DFT results

With SOGGA11, we obtain for Ba₂OHI (No. 1) a calculated band gap of 2.68 eV.
With DFT-r2SCAN, we obtain for titanite-type CaGe₂O₅ (No. 15) (at 8 GPa) a CBM effective mass of 0.37 m0.
Calculations on PbMgZnSe₃ (No. 156) (cell parameters taken from PbCdZnSe₃) with GLLB-SC yield a calculated band gap of 2.42 eV.
Calculations on Y₂NbVO₈ (No. 119) (ε_biax = +0.5% in the (110) plane) with DFT-PBEsol yield a mean atomic volume of 13.7 Å³/atom.